{"formula": "PbGe5C2", "sg": "P3m1", "xc": "GFN1-xTB (tight binding)", "volume [Å³ per atom]": 18.9}
{"formula": "La2NiZnS6", "sg": "R-3", "xc": "r²SCAN", "density of states at the Fermi level [states/eV per atom]": 0.329}
{"formula": "Mg2Li2NP", "sg": "R3m", "xc": "GGA-PBEsol", "electron effective mass [electron masses]": 0.19}
{"formula": "Y2O3", "sg": "R-3c", "xc": "GGA-PBEsol", "density [g/cm³]": 5.254, "mean distance to the nearest neighbour [Å]": 2.223, "lattice constant a [Å]": 5.753, "lattice constant c [Å]": 14.94, "mean distance from the Y site to its 6 nearest neighbours [Å]": 2.279, "experimental value": "Y2O3 (Ia-3): density 5.01 g/cm³ (theoretical density)"}
{"formula": "GeSi2", "sg": "C2/m", "case": "uniaxial strain ε = +3.6% along [100]", "xc": "MACE-MPA-0 (machine-learned potential)", "energy relative to the unstrained cell [meV/atom]": 11.00, "uniaxial stress, positive in tension [GPa]": 4.518}
{"formula": "NiMo2", "sg": "P-3m1", "xc": "GGA-PBEsol", "lowest optical phonon at the zone centre (negative if imaginary) [cm⁻¹]": 56.28}
{"formula": "ordered SnS1.5Se0.5", "sg": "Pmc21", "case": "uniaxial strain ε = +2.4% along [010]", "xc": "PBE+D3(BJ)", "calculated band gap [eV]": 0.57}
{"formula": "C15 Bi2K", "xc": "GGA-PBEsol", "volume [Å³ per atom]": 35.2}